DFT results

Crystal; Space group; Case; Functional; Remark; Result
tetragonal FeMnF4; P-4m2, tetragonal; -; r²SCAN; -; largest local magnetic moment (spin contribution) 4.630 μ_B
Al3Co; Pm-3m; -; GGA-PBE; -; B_0 125 GPa
trigonal CrZr2CN2; P-3m1, trigonal; -; vdW-DF; doubtful: it includes the strain energy of another functional's geometry; E_f -1.23 eV/atom
rhombohedral RuCdP2; R3m, rhombohedral; -; PET-MAD-S 1.6 (machine-learned potential); -; E_f -0.05 eV/atom
cubic TiSnBa2O6; Fm-3m, cubic; -1% equibiaxial strain in (001); GGA-PBE; -; "lowest optical-branch frequency at the BZ center (negative for an imaginary mode) 106.2 cm-1; average ε_∞ 5.301; long-wavelength index of refraction (isotropic average) 2.302; optical birefringence (extraordinary minus ordinary) -0.002"
InGa3Te4; P3m1; +0.5% uniaxial strain along [1-100]; SevenNet-l3i5+D3(BJ) (machine-learned potential); -; volume per atom 31.0 Å³ per atom
orthorhombic TiSnPb2Se6; Pmm2, orthorhombic; -; SevenNet-0 (machine-learned potential); without LO-TO splitting; highest-frequency Γ mode without LO–TO splitting 382 cm-1
tetragonal SnTaPb2O6; P4/mmm, tetragonal; P = 2.5 GPa; GGA-PBE; -; computed electronic band gap 0.00 eV